Relaxed structures from a DFT study of these cases:
- N on O's site with added H near the interface of amorphous SiO2 on amorphous InGaZnO4 (model 2)
- N on O's site near the interface of amorphous SiO2 on amorphous InGaZnO4 (model 2)

They can include metastable forms and reference structures, such as a clean host or a free molecule. Learned potentials proposed many of the starting structures, and made any amorphous part.

A periodic cell (Ga20HIn20NO149Si35Zn20, charge +4, net moment 2 μB), relaxed in HSE06:
246
Lattice="11 0 0 0 11 0 0 0 26.7144" pbc="T T T"
Zn 9.095 0.938 0.112
O 3.488 9.017 0.148
In 10.973 8.999 0.113
Zn 10.568 3.373 0.425
O 7.218 3.687 0.426
O 6.664 6.765 0.722
O 6.903 9.349 0.984
Zn 5.795 10.867 1.016
Ga 2.532 10.429 1.093
O 9.754 10.508 1.187
Zn 2.687 7.565 1.295
O 9.857 7.778 1.41
Zn 2.268 2.696 1.506
Zn 0.002 6.172 1.541
O 9.358 2.254 1.588
O 3.959 6.224 1.744
O 0.775 4.072 1.807
O 1.38 9.133 1.809
O 9.03 5.294 1.939
O 1.717 0.895 2
O 4.219 10.724 1.972
Zn 10.725 0.876 2.211
In 8.626 9.125 2.398
In 8.025 3.488 2.551
In 5.756 6.553 2.585
O 6.564 0.894 2.748
O 1.324 6.663 2.914
N 6.334 2.063 3.033
O 3.261 3.354 2.957
In 2.908 5.35 3.323
O 7.441 7.596 3.41
O 6.86 5.019 3.623
Ga 1.326 8.398 3.646
Ga 8.672 6.034 3.675
O 3.211 8.568 3.67
Ga 4.322 10.011 3.679
In 0.265 3.698 3.786
O 8.54 10.53 3.937
Zn 1.871 0.71 4.019
O 0.18 1.662 4.022
Zn 4.513 2.385 4.017
O 9.299 4.035 4.295
O 3.744 0.586 4.459
O 4.524 6.26 4.453
O 0.792 9.99 4.574
O 9.887 6.913 4.655
Zn 10.197 0.195 4.963
O 1.609 4.685 5.071
O 5.193 9.169 5.098
Zn 6.952 8.216 5.203
Ga 5.841 5.043 5.302
Ga 3.702 7.772 5.386
Ga 7.549 0.057 5.493
O 4.554 3.696 5.46
O 1.682 7.779 5.555
O 8.88 1.254 5.975
O 6.098 1.044 6.054
Ga 2.831 3.779 6.176
In 0.117 6.482 6.256
O 6.551 6.59 6.269
O 7.927 9.425 6.302
O 2.536 1.944 6.353
In 9.162 3.314 6.358
O 7.134 4.119 6.368
Ga 1.105 9.515 6.46
In 4.155 0.435 6.558
O 0.118 0.118 6.931
O 3.934 7.056 7.061
O 2.811 9.894 7.108
O 9.572 5.279 7.16
Ga 1.068 1.6 7.443
Zn 6.437 2.528 7.397
O 0.019 3.094 7.372
Ga 7.769 5.676 7.382
O 10.818 8.439 7.448
Ga 8.966 8.86 7.712
Zn 5.661 7.46 7.845
Zn 9.284 0.786 7.941
O 2.951 4.359 7.879
O 8.252 2.457 8.219
O 1.032 6.182 8.22
O 8.159 7.354 8.338
Ga 2.955 6.197 8.382
O 4.471 0.628 8.587
Zn 0.042 4.538 8.753
Zn 3.407 2.762 8.919
O 8.654 10.218 8.861
O 5.464 3.062 8.974
O 1.811 1.589 9.105
O 7.196 5.23 9.108
O 5.527 8.832 9.061
In 3.614 9.732 9.131
Ga 0.634 7.923 9.282
O 2.563 7.83 9.514
O 4.326 5.969 9.717
Ga 8.696 6.229 9.875
O 10.026 1.511 9.994
Ga 8.635 2.804 9.978
Ga 5.639 4.637 9.965
O 0.562 9.672 10.06
O 9.53 4.465 10.215
O 10.251 7.231 10.23
Zn 9.845 10.514 10.376
In 5.238 1.353 10.452
Ga 0.733 2.004 10.517
In 6.904 8.924 10.583
O 3.832 2.853 10.848
O 1.056 3.83 10.812
O 3.532 10.623 11.027
O 7.387 2.179 11.172
Ga 3.784 7.101 11.193
O 7.865 7.114 11.252
O 6.072 10.707 11.371
Ga 2.714 3.949 11.714
O 8.63 9.725 11.68
O 5.924 4.785 11.766
In 1.633 10.15 11.756
O 5.364 7.941 11.921
Zn 10.607 4.679 11.991
O 0.904 1.129 12.095
O 3.055 5.702 12.23
O 2.771 8.297 12.259
In 9.646 7.947 12.354
In 7.51 0.419 12.633
Zn 6.899 3.418 12.723
O 10.849 6.35 12.797
In 4.375 9.697 12.827
In 6.717 6.387 12.874
Zn 1.51 7.105 13.204
O 0.352 9.082 13.276
O 2.538 3.457 13.452
O 6.125 1.905 13.557
O 10.338 3.491 13.621
O 8.085 4.743 13.554
O 9.026 0.752 13.849
O 2.464 10.508 13.785
In 0.916 2.118 13.922
O 8.184 7.555 13.892
O 5.668 10.534 14.176
In 3.455 5.076 14.323
O 5.263 6.229 14.429
Si 1.155 9.875 14.484
Si 9.173 4.11 14.609
Si 5.597 1.029 14.829
O 0.181 0.085 14.98
O 2.188 6.543 15.061
Si 9.539 0.001 15.155
O 4.128 1.5 15.3
O 8.961 9.519 15.299
O 8.317 3.014 15.43
Si 8.181 8.123 15.411
O 4.044 8.254 15.629
O 1.624 2.458 15.746
Si 5.301 7.236 15.743
O 1.46 8.941 15.744
O 9.838 5.05 15.757
O 6.612 8.132 15.831
O 6.611 1.163 16.084
Si 2.536 7.79 16.062
Si 3.133 2.397 16.192
O 3.848 3.968 16.173
O 9.202 0.788 16.508
Si 8.006 1.864 16.516
O 8.922 7.292 16.55
O 5.067 6.205 16.961
Si 9.38 5.853 17.097
Si 4.624 4.733 17.446
O 2.531 7.51 17.628
O 3.123 1.943 17.721
O 8.158 5.105 17.839
O 5.884 3.862 17.855
O 7.999 2.454 18.007
O 10.516 6.114 18.207
O 0.698 0.787 18.458
Si 7.378 3.854 18.48
O 3.599 4.841 18.656
Si 1.972 1.768 18.834
Si 2.525 7.928 19.191
O 1.36 3.19 19.288
O 9.813 9.774 19.298
O 2.928 9.468 19.434
Si 10.803 0.048 19.599
Si 10.823 6.546 19.739
O 1.071 7.558 19.754
O 2.832 1.077 20.026
O 3.576 7.056 20.031
O 7.363 3.901 20.085
Si 3.755 5.471 20.146
O 9.861 1.115 20.401
O 9.657 7.413 20.476
Si 2.497 10.583 20.528
O 0.122 5.173 20.56
Si 9.258 8.971 20.63
Si 1.242 4.009 20.671
O 5.233 5.291 20.692
O 0.903 10.498 20.669
O 7.67 9.009 21.014
O 2.65 4.725 21.051
Si 6.457 4.467 21.284
Si 9.344 0.562 21.833
O 0.941 2.898 21.813
O 9.763 9.952 21.892
O 7.726 0.498 22.001
O 3.148 10.39 21.974
O 5.808 3.234 22.12
O 7.316 5.469 22.186
Si 7.218 9.958 22.263
O 5.63 9.804 22.36
O 9.991 1.5 22.985
Si 4.358 10.542 22.984
Si 0.413 2.251 23.164
O 4.819 1.056 23.334
Si 5.217 2.599 23.438
O 9.569 4.926 23.384
O 8.831 7.342 23.421
Si 8.216 5.831 23.451
O 7.777 9.66 23.793
O 1.365 1.178 23.962
O 3.881 3.333 24.053
O 0.425 3.437 24.276
O 0.885 6.001 24.302
Si 8.835 8.604 24.419
O 3.889 9.889 24.39
Si 10.737 4.87 24.456
O 6.379 2.777 24.599
O 7.424 5.527 24.808
O 3.167 7.325 24.868
O 10.215 9.208 24.952
Si 2.022 6.316 25.4
Si 3.985 8.633 25.375
O 5.569 8.33 25.545
H 6.645 0.788 25.584
Si 1.21 1.159 25.567
Si 3.384 3.472 25.566
O 8.159 8.019 25.825
O 2.719 4.897 25.863
O 10.165 4.913 26.019
O 10.771 1.674 26.135
O 2.335 2.312 26.161
Si 6.233 2.885 26.185
O 1.531 10.73 26.233
O 6.7 1.181 26.473
O 4.677 3.147 26.552
In 8.236 5.606 26.645
Si 6.753 8.146 26.591
O 1.273 6.979 26.695

A periodic cell (Ga20HIn20NO149Si35Zn20, charge +4, net moment 2 μB), relaxed in HSE06:
246
Lattice="11 0 0 0 11 0 0 0 26.7144" pbc="T T T"
In 8.631 6.197 0.094
O 3.408 9.017 0.101
In 10.982 9.047 0.055
Zn 8.794 0.913 0.16
Zn 10.346 3.359 0.407
O 6.682 6.83 0.694
Zn 5.767 10.983 0.968
O 6.801 9.364 1.103
Ga 2.501 10.42 1.082
O 9.832 7.636 1.205
O 9.703 10.467 1.163
Zn 2.748 7.574 1.313
Zn 2.158 2.731 1.459
Zn 0.226 6.077 1.456
O 9.226 2.244 1.633
O 0.647 4.06 1.764
O 4.01 6.218 1.784
O 1.335 9.105 1.8
O 4.198 10.717 1.931
O 1.684 0.891 1.965
O 8.962 5.266 1.994
Zn 10.686 0.906 2.109
In 8.592 9.142 2.367
In 5.829 6.556 2.573
In 8.049 3.487 2.717
O 6.46 0.94 2.934
O 1.373 6.657 2.931
O 3.029 3.367 3.022
N 6.263 2.14 3.066
In 2.975 5.398 3.407
O 7.525 7.595 3.41
Ga 4.334 10.054 3.649
O 6.872 5.036 3.675
Ga 8.76 6.047 3.713
Ga 1.33 8.397 3.664
O 3.21 8.613 3.666
In 0.348 3.704 3.795
O 8.527 10.535 3.932
Zn 1.838 0.687 3.964
O 0.162 1.671 3.97
Zn 4.402 2.434 3.987
O 3.712 0.615 4.446
O 9.371 4.086 4.353
O 4.574 6.34 4.471
O 9.982 6.972 4.637
O 0.774 9.995 4.574
Zn 10.186 0.222 4.929
O 1.588 4.751 5.144
O 5.221 9.219 5.066
Zn 6.973 8.247 5.187
Ga 5.852 5.08 5.33
O 4.506 3.781 5.394
Ga 3.729 7.842 5.402
Ga 7.544 0.079 5.493
O 1.716 7.806 5.566
O 8.882 1.286 5.959
O 6.103 1.065 6.087
Ga 2.829 3.829 6.219
In 0.168 6.473 6.261
O 6.588 6.625 6.272
O 7.934 9.448 6.31
O 2.563 1.995 6.394
In 9.187 3.341 6.4
O 7.127 4.134 6.398
Ga 1.107 9.541 6.459
In 4.155 0.47 6.553
O 0.13 0.156 6.926
O 3.979 7.108 7.074
O 2.821 9.922 7.094
O 9.579 5.316 7.164
Zn 6.462 2.529 7.432
O 0.046 3.127 7.409
Ga 7.779 5.698 7.401
Ga 1.085 1.624 7.465
O 10.832 8.46 7.452
Ga 8.977 8.874 7.718
Zn 5.716 7.52 7.849
Zn 9.306 0.794 7.927
O 3.011 4.405 7.913
O 8.281 2.465 8.236
O 1.058 6.194 8.23
Ga 2.989 6.251 8.398
O 8.146 7.385 8.362
O 4.474 0.644 8.594
Zn 0.083 4.561 8.81
Zn 3.427 2.78 8.934
O 8.678 10.242 8.86
O 5.486 3.071 9.004
O 1.828 1.607 9.127
O 7.214 5.243 9.127
O 5.537 8.856 9.102
In 3.619 9.753 9.135
Ga 0.643 7.951 9.278
O 2.567 7.87 9.495
O 4.35 6.003 9.746
Ga 8.707 6.245 9.894
O 10.043 1.524 10.022
Ga 8.652 2.809 10.001
Ga 5.655 4.654 9.986
O 0.573 9.695 10.072
O 9.54 4.477 10.238
O 10.259 7.254 10.226
Zn 9.852 10.529 10.385
In 5.229 1.348 10.474
Ga 0.748 2.011 10.541
In 6.911 8.932 10.625
O 1.061 3.843 10.826
O 3.844 2.869 10.865
O 3.548 10.643 11.042
O 7.404 2.187 11.197
Ga 3.831 7.103 11.232
O 7.881 7.12 11.282
O 6.08 10.72 11.414
Ga 2.719 3.957 11.731
O 8.639 9.74 11.695
O 5.937 4.801 11.788
In 1.647 10.159 11.769
Zn 10.598 4.673 12.021
O 5.391 7.952 11.975
O 0.925 1.14 12.12
O 3.075 5.706 12.252
O 2.791 8.306 12.251
In 9.658 7.962 12.372
In 7.528 0.44 12.66
Zn 6.899 3.423 12.741
O 10.855 6.356 12.79
In 6.742 6.39 12.914
In 4.388 9.718 12.854
Zn 1.534 7.084 13.171
O 0.36 9.092 13.277
O 2.549 3.451 13.466
O 6.143 1.915 13.601
O 8.095 4.738 13.581
O 10.347 3.49 13.654
O 2.473 10.5 13.808
O 9.04 0.757 13.886
O 8.203 7.565 13.922
In 0.93 2.117 13.954
O 5.67 10.546 14.219
In 3.479 5.051 14.348
O 5.281 6.207 14.468
Si 1.159 9.865 14.499
Si 9.178 4.107 14.641
Si 5.613 1.039 14.875
O 0.192 0.074 15.012
O 2.186 6.519 15.016
Si 9.548 0.008 15.195
O 4.146 1.516 15.35
O 8.957 9.53 15.342
Si 8.182 8.131 15.443
O 8.328 3.021 15.476
O 4.034 8.22 15.661
O 1.456 8.91 15.746
O 1.639 2.458 15.776
O 9.837 5.061 15.78
Si 5.305 7.22 15.78
O 6.609 8.131 15.849
Si 2.518 7.741 16.045
O 6.629 1.168 16.131
Si 3.142 2.4 16.243
O 3.843 3.978 16.227
O 9.22 0.801 16.548
Si 8.019 1.876 16.57
O 8.915 7.296 16.585
O 5.084 6.2 17.009
Si 9.376 5.855 17.123
Si 4.64 4.728 17.496
O 2.47 7.363 17.588
O 3.127 1.954 17.775
O 5.903 3.846 17.874
O 8.159 5.112 17.877
O 8.018 2.466 18.065
O 10.519 6.098 18.224
O 0.687 0.811 18.436
Si 7.382 3.866 18.532
O 3.658 4.811 18.741
Si 1.97 1.753 18.879
Si 2.498 7.872 19.124
O 2.848 9.438 19.228
O 9.74 9.788 19.231
O 1.387 3.169 19.379
Si 10.762 0.041 19.535
Si 10.811 6.534 19.757
O 1.074 7.52 19.765
O 3.586 7.08 19.995
O 2.801 0.988 20.051
O 7.335 3.963 20.139
Si 3.772 5.503 20.208
O 9.854 1.132 20.344
Si 2.439 10.461 20.421
O 9.645 7.428 20.462
O 0.099 5.164 20.588
Si 9.216 8.984 20.578
O 0.846 10.412 20.572
Si 1.243 4.027 20.736
O 5.235 5.382 20.825
O 7.63 9 20.971
O 2.638 4.779 21.099
Si 6.396 4.429 21.363
Si 9.278 0.584 21.754
O 3.088 10.033 21.814
O 9.718 9.981 21.825
O 7.655 0.51 21.861
O 0.933 2.949 21.91
O 5.653 3.154 22.027
Si 7.178 9.976 22.205
O 5.607 9.752 22.37
O 7.24 5.257 22.45
O 9.893 1.526 22.918
Si 4.23 10.401 22.853
O 4.453 0.985 22.98
Si 0.317 2.236 23.189
Si 5.051 2.42 23.296
O 9.656 5.059 23.416
O 8.641 7.378 23.423
Si 8.233 5.82 23.558
O 7.806 9.762 23.719
O 1.21 1.126 23.999
O 3.809 3.221 24.027
O 1.052 5.866 24.313
O 3.759 9.823 24.295
O 6.238 2.356 24.414
O 0.27 3.355 24.369
Si 8.784 8.672 24.372
Si 10.794 4.874 24.506
O 3.279 7.226 24.885
O 10.242 9.085 24.877
O 7.662 5.578 25.055
Si 3.942 8.633 25.339
Si 2.164 6.197 25.433
O 5.539 8.452 25.546
Si 1.085 1.143 25.607
Si 3.422 3.325 25.57
H 7.357 4.419 25.775
O 8.09 8.235 25.837
O 2.864 4.792 25.929
Si 6.258 2.526 26.005
O 10.262 5.001 26.075
O 2.258 2.267 26.163
O 1.447 10.696 26.237
O 10.663 1.6 26.266
O 4.713 2.86 26.481
O 7.276 3.674 26.511
Si 6.675 8.252 26.624
O 6.839 1.148 26.674
O 1.399 6.889 26.701

A periodic cell (Ga20HIn20NO149Si35Zn20, charge +4, net moment 2 μB), relaxed in HSE06:
246
Lattice="11 0 0 0 11 0 0 0 26.7144" pbc="T T T"
O 6.893 1.276 0.031
O 1.284 6.905 0.006
Zn 8.883 1.024 0.146
In 10.843 9.047 0.061
O 3.504 9.066 0.186
Zn 10.573 3.384 0.432
O 7.155 3.778 0.485
O 6.699 6.745 0.708
Zn 5.954 10.917 0.865
Ga 2.413 10.387 0.985
O 6.8 9.271 1.095
O 9.679 10.553 1.168
Zn 2.664 7.555 1.29
O 9.829 7.804 1.39
Zn 2.29 2.712 1.464
Zn 10.986 6.208 1.509
O 9.398 2.313 1.646
O 3.963 6.227 1.725
O 0.837 4.061 1.806
O 1.309 9.127 1.775
O 9.067 5.303 1.948
O 4.294 10.819 1.924
O 1.817 0.868 1.972
Zn 10.751 0.884 2.115
H 4.08 0.714 2.221
In 8.61 9.134 2.402
In 7.988 3.498 2.526
In 5.769 6.529 2.557
O 6.53 0.817 2.944
O 3.342 3.313 2.918
O 1.325 6.67 2.898
N 6.364 2.017 3.123
In 2.892 5.308 3.263
O 7.45 7.571 3.413
O 6.845 5.006 3.622
Ga 1.328 8.405 3.618
O 3.232 8.58 3.582
In 0.221 3.683 3.745
Ga 8.697 6.026 3.673
Ga 4.357 9.973 3.741
Zn 1.879 0.711 4.029
O 0.196 1.64 3.951
O 8.556 10.49 3.977
Zn 4.579 2.445 4.076
O 9.289 4.063 4.309
O 3.784 0.585 4.396
O 4.504 6.233 4.428
O 0.821 9.995 4.562
O 9.89 6.943 4.659
Zn 10.201 0.211 4.928
O 1.613 4.654 5.015
O 5.189 9.107 5.125
Zn 7 8.206 5.192
Ga 5.84 5.058 5.304
Ga 3.692 7.716 5.359
Ga 7.554 0.065 5.506
O 4.557 3.709 5.518
O 1.712 7.784 5.522
O 8.885 1.269 5.961
O 6.089 1.049 6.061
Ga 2.804 3.781 6.164
In 0.114 6.501 6.25
O 2.522 1.929 6.295
O 6.553 6.599 6.266
O 7.887 9.433 6.335
In 9.157 3.33 6.357
O 7.13 4.131 6.375
Ga 1.115 9.53 6.445
In 4.148 0.462 6.566
O 0.12 0.13 6.902
O 3.935 7.033 7.05
O 2.815 9.915 7.098
O 9.571 5.291 7.163
O 0.027 3.105 7.349
Ga 1.068 1.607 7.427
Zn 6.433 2.546 7.407
Ga 7.766 5.687 7.389
O 10.829 8.452 7.427
Ga 8.973 8.869 7.712
Zn 5.657 7.512 7.798
Zn 9.294 0.8 7.931
O 2.915 4.351 7.873
O 8.254 2.465 8.216
O 1.031 6.193 8.202
O 8.167 7.363 8.34
Ga 2.953 6.195 8.38
O 4.47 0.637 8.592
Zn 0.041 4.547 8.739
Zn 3.405 2.783 8.934
O 8.675 10.234 8.853
O 5.456 3.076 8.981
O 1.813 1.598 9.085
O 7.201 5.236 9.114
O 5.522 8.834 9.061
In 3.611 9.742 9.135
Ga 0.64 7.936 9.277
O 2.563 7.84 9.497
O 4.299 5.953 9.73
Ga 8.704 6.235 9.876
O 10.036 1.521 9.983
Ga 8.64 2.809 9.977
Ga 5.644 4.652 9.969
O 0.57 9.685 10.052
O 9.539 4.471 10.208
O 10.257 7.244 10.223
Zn 9.848 10.525 10.377
In 5.238 1.359 10.46
Ga 0.744 2.009 10.511
In 6.899 8.917 10.587
O 1.065 3.834 10.81
O 3.819 2.84 10.86
O 3.532 10.625 11.031
O 7.39 2.183 11.167
Ga 3.783 7.096 11.202
O 7.868 7.112 11.255
O 6.075 10.707 11.364
Ga 2.718 3.954 11.725
O 8.632 9.725 11.673
O 5.922 4.788 11.769
In 1.631 10.152 11.759
O 5.363 7.94 11.921
Zn 10.615 4.68 11.99
O 0.906 1.133 12.09
O 3.056 5.705 12.248
O 2.767 8.298 12.254
In 9.645 7.951 12.358
In 7.506 0.416 12.633
Zn 6.903 3.42 12.722
O 10.851 6.354 12.79
In 4.371 9.695 12.833
In 6.717 6.387 12.882
Zn 1.509 7.109 13.219
O 0.353 9.082 13.28
O 6.122 1.907 13.549
O 2.535 3.462 13.461
O 10.339 3.492 13.617
O 8.087 4.746 13.552
O 9.027 0.749 13.843
O 2.464 10.505 13.787
In 0.916 2.119 13.924
O 8.18 7.561 13.892
O 5.67 10.539 14.17
In 3.447 5.079 14.342
O 5.259 6.234 14.433
Si 1.155 9.876 14.49
Si 9.175 4.112 14.608
Si 5.596 1.034 14.826
O 0.18 0.088 14.976
O 2.183 6.55 15.077
Si 9.537 0.002 15.153
O 4.127 1.504 15.296
O 8.961 9.519 15.299
O 8.319 3.017 15.427
Si 8.175 8.127 15.414
O 4.038 8.261 15.632
O 1.626 2.458 15.748
Si 5.294 7.242 15.748
O 9.842 5.054 15.751
O 6.606 8.139 15.83
O 1.456 8.946 15.753
O 6.613 1.168 16.078
Si 2.533 7.798 16.081
Si 3.134 2.396 16.196
O 3.849 3.968 16.18
O 9.202 0.791 16.504
Si 8.006 1.869 16.516
O 8.909 7.287 16.548
O 5.051 6.213 16.965
Si 9.393 5.857 17.097
Si 4.63 4.734 17.453
O 2.537 7.53 17.647
O 3.127 1.939 17.722
O 5.907 3.878 17.835
O 8.192 5.1 17.862
O 8.002 2.453 18.007
O 10.546 6.141 18.18
O 0.707 0.772 18.435
Si 7.39 3.855 18.488
O 3.615 4.816 18.671
Si 1.97 1.758 18.831
Si 2.544 7.917 19.222
O 1.347 3.176 19.283
O 9.813 9.765 19.257
O 2.944 9.453 19.489
Si 10.799 0.038 19.572
Si 10.825 6.547 19.729
O 1.093 7.531 19.785
O 2.825 1.072 20.026
O 3.607 7.031 20.032
O 7.352 3.889 20.089
Si 3.749 5.442 20.167
O 9.847 1.115 20.348
O 9.65 7.416 20.444
O 0.082 5.157 20.533
Si 9.234 8.971 20.587
Si 2.485 10.587 20.553
Si 1.207 4.002 20.66
O 0.888 10.496 20.655
O 5.2 5.216 20.759
O 7.64 9 20.948
O 2.606 4.728 21.046
Si 6.473 4.443 21.318
Si 9.288 0.568 21.768
O 0.894 2.906 21.812
O 9.725 9.963 21.841
O 7.67 0.494 21.888
O 3.107 10.439 22.016
O 5.913 3.208 22.203
O 7.342 5.494 22.155
Si 7.168 9.958 22.188
O 5.58 9.783 22.294
O 9.909 1.511 22.929
Si 4.357 10.544 22.99
Si 0.335 2.241 23.14
O 4.865 1.032 23.356
O 9.587 4.988 23.381
Si 8.224 5.88 23.425
O 8.82 7.39 23.391
Si 5.311 2.559 23.515
O 7.732 9.682 23.711
O 1.266 1.156 23.943
O 3.948 3.295 24.086
O 0.336 3.392 24.288
O 0.948 5.926 24.325
Si 8.792 8.664 24.371
O 3.878 9.862 24.388
Si 10.736 4.863 24.462
O 6.431 2.757 24.695
O 7.426 5.604 24.781
O 3.178 7.302 24.948
O 10.196 9.246 24.876
Si 2.062 6.241 25.446
Si 3.981 8.634 25.395
Si 1.128 1.164 25.546
Si 3.439 3.391 25.593
O 5.554 8.328 25.582
O 8.142 8.149 25.82
O 2.785 4.83 25.904
O 10.161 4.919 26.026
O 2.308 2.268 26.133
O 10.726 1.654 26.211
O 1.434 10.698 26.165
Si 6.289 2.749 26.291
O 4.682 2.969 26.606
In 8.213 5.551 26.619
Si 6.75 8.142 26.608

A periodic cell (Ga20HIn20NO149Si35Zn20, charge +5, net moment 1 μB), relaxed in HSE06:
246
Lattice="11 0 0 0 11 0 0 0 26.7144" pbc="T T T"
O 1.264 6.762 0.019
In 8.712 6.174 0.075
O 3.375 8.877 0.127
Zn 8.658 1.083 0.269
Zn 10.501 3.239 0.307
In 10.764 9.197 0.297
O 6.769 6.668 0.679
O 6.647 3.586 0.767
O 6.53 9.278 0.777
Zn 5.525 10.935 0.786
Ga 2.46 10.288 1.12
Zn 2.774 7.445 1.373
O 9.428 7.909 1.374
O 9.452 10.645 1.416
Zn 2.395 2.568 1.467
Zn 0.537 5.688 1.466
O 9.312 2.388 1.637
O 0.807 3.797 1.655
O 4.12 6.097 1.764
O 1.68 0.817 1.919
O 1.212 9.055 1.86
O 4.131 10.689 1.928
N 6.648 2.9 2.047
O 9.39 5.432 1.978
Zn 10.697 1.045 2.198
O 5.537 2.383 2.339
In 7.978 9.49 2.293
In 5.945 6.438 2.577
O 1.59 6.566 2.856
In 8.457 3.739 2.995
Ga 9.325 6.972 3.057
O 2.906 3.317 3.195
O 7.586 7.728 3.405
In 3.19 5.374 3.503
O 6.662 10.52 3.607
O 6.903 4.995 3.68
Ga 1.252 8.32 3.728
O 3.271 8.715 3.663
Ga 4.626 10.076 3.691
In 0.766 3.589 3.826
Zn 1.968 0.49 3.9
O 0.357 1.605 3.999
Zn 4.47 2.405 4.076
O 10.512 7.432 4.317
O 9.858 4.069 4.433
O 4.725 6.455 4.445
O 3.814 0.594 4.458
O 0.776 10.031 4.669
Zn 10.349 0.399 5.138
O 1.745 4.86 5.245
Zn 6.883 8.339 5.241
Ga 7.336 0.213 5.3
O 8.737 1.405 5.261
Ga 5.981 5.144 5.309
O 4.565 3.896 5.357
Ga 3.748 7.88 5.407
O 5.1 9.245 5.422
O 1.806 7.84 5.59
O 8.183 9.617 5.963
O 6.04 1.204 6.119
In 0.303 6.456 6.187
In 9.294 3.368 6.329
Ga 2.958 3.887 6.312
O 6.619 6.697 6.293
O 2.648 2.044 6.422
O 7.249 4.187 6.365
Ga 1.126 9.549 6.49
In 4.178 0.4 6.581
O 9.659 5.431 6.927
O 0.073 0.282 6.987
O 3.946 6.96 7.027
O 2.74 10.01 7.243
Ga 7.9 5.804 7.319
Zn 6.514 2.632 7.392
O 0.091 3.173 7.447
O 10.862 8.498 7.424
Ga 1.168 1.696 7.48
Ga 8.996 8.96 7.56
Zn 5.605 7.45 7.875
O 2.991 4.354 8.049
Zn 9.469 0.821 8.084
O 8.387 2.425 8.103
O 1.09 6.228 8.244
O 8.262 7.455 8.281
Ga 3.011 6.231 8.437
O 4.501 0.711 8.634
O 8.669 10.242 8.79
Zn 0.282 4.539 8.899
Zn 3.501 2.665 8.956
O 5.579 3.142 8.984
O 7.335 5.278 9.042
O 5.557 8.899 9.018
O 1.844 1.55 9.15
In 3.647 9.806 9.205
Ga 0.673 7.944 9.277
O 2.617 7.845 9.566
O 4.476 6.079 9.695
Ga 8.774 6.281 9.85
Ga 8.704 2.847 9.915
Ga 5.764 4.732 9.929
O 10.054 1.503 10.002
O 0.584 9.682 10.068
O 9.607 4.483 10.189
O 10.319 7.237 10.261
In 5.432 1.446 10.445
Zn 9.84 10.453 10.366
Ga 0.768 1.968 10.553
In 6.902 8.919 10.574
O 1.107 3.812 10.803
O 3.898 2.794 10.876
O 7.46 2.21 11.113
O 3.526 10.583 11.108
Ga 3.805 7.124 11.214
O 7.889 7.117 11.232
O 6.12 10.732 11.336
Ga 2.79 3.917 11.709
O 6.013 4.797 11.733
O 8.646 9.705 11.679
In 1.629 10.115 11.802
O 5.388 7.968 11.935
Zn 10.643 4.666 12.01
O 0.902 1.104 12.13
O 3.131 5.672 12.203
O 2.782 8.263 12.334
In 9.662 7.93 12.373
In 7.526 0.363 12.668
Zn 6.974 3.422 12.697
O 10.869 6.334 12.825
In 6.737 6.396 12.877
In 4.368 9.693 12.879
Zn 1.509 7.106 13.274
O 0.355 9.069 13.32
O 2.536 3.465 13.45
O 6.176 1.918 13.531
O 10.355 3.48 13.63
O 8.115 4.75 13.571
O 2.468 10.492 13.838
O 9.037 0.733 13.877
In 0.932 2.108 13.942
O 8.193 7.559 13.902
O 5.721 10.554 14.155
In 3.463 5.074 14.327
O 5.269 6.233 14.432
Si 1.159 9.861 14.534
Si 9.197 4.107 14.623
Si 5.629 1.055 14.808
O 0.188 0.073 15.025
O 2.205 6.523 15.122
Si 9.546 10.989 15.19
O 4.147 1.503 15.257
O 8.97 9.505 15.335
Si 8.183 8.113 15.429
O 8.346 3.016 15.454
O 4.046 8.252 15.663
O 1.649 2.457 15.757
O 9.863 5.043 15.773
Si 5.302 7.229 15.754
O 6.613 8.128 15.839
O 1.455 8.915 15.788
O 6.615 1.189 16.082
Si 2.546 7.781 16.121
Si 3.163 2.38 16.183
O 3.888 3.944 16.174
O 9.198 0.777 16.54
Si 8.015 1.868 16.535
O 8.906 7.266 16.568
O 5.061 6.195 16.971
Si 9.402 5.839 17.111
Si 4.63 4.721 17.456
O 3.154 1.89 17.705
O 2.552 7.544 17.697
O 5.898 3.887 17.917
O 8.207 5.087 17.899
O 7.992 2.444 18.032
O 10.559 6.118 18.197
O 0.75 0.665 18.428
Si 7.397 3.848 18.519
O 3.568 4.797 18.642
Si 1.995 1.685 18.804
O 1.325 3.083 19.267
Si 2.545 7.878 19.281
O 9.876 9.655 19.27
O 2.953 9.398 19.619
Si 10.827 10.963 19.569
Si 10.835 6.477 19.75
O 1.095 7.469 19.838
O 2.857 1.033 20.014
O 7.384 3.877 20.138
O 3.594 6.963 20.082
Si 3.704 5.37 20.153
O 9.813 1.028 20.286
O 0.07 5.067 20.534
O 9.655 7.326 20.498
Si 1.187 3.897 20.648
Si 9.245 8.888 20.585
Si 2.497 10.586 20.616
O 5.154 5.107 20.741
O 0.895 10.511 20.721
O 7.639 8.9 20.928
O 2.583 4.626 21.037
Si 6.431 4.386 21.319
Si 9.238 0.505 21.704
O 7.62 0.411 21.819
O 0.881 2.798 21.809
O 9.695 9.905 21.839
Si 7.141 9.879 22.136
O 3.12 10.543 22.096
O 7.203 5.487 22.228
O 5.909 3.165 22.257
O 5.554 9.72 22.283
O 9.806 1.482 22.86
Si 4.389 10.514 23.045
Si 0.264 2.12 23.108
O 9.525 4.848 23.262
Si 8.262 5.838 23.34
O 5.009 0.956 23.498
Si 5.224 2.539 23.536
O 8.893 7.308 23.453
O 7.711 9.595 23.668
O 1.093 0.98 23.942
O 3.757 3.132 23.983
O 0.269 3.29 24.254
O 0.794 5.882 24.264
Si 10.658 4.754 24.381
Si 8.772 8.635 24.379
O 3.913 9.807 24.43
O 6.229 3.007 24.806
H 7.042 4.711 24.835
O 7.558 5.535 24.84
O 2.959 7.262 24.775
O 10.087 9.193 25.08
Si 3.841 8.493 25.336
Si 1.935 6.175 25.367
Si 3.158 3.246 25.464
O 5.36 7.927 25.457
Si 0.933 0.99 25.55
O 7.987 7.995 25.718
O 2.657 4.744 25.755
O 10.057 4.831 25.933
O 2.028 2.189 26.048
O 10.486 1.465 26.139
Si 5.95 2.602 26.344
O 1.337 10.594 26.269
O 4.333 2.746 26.535
Si 6.554 8.005 26.484
O 6.659 1.154 26.621
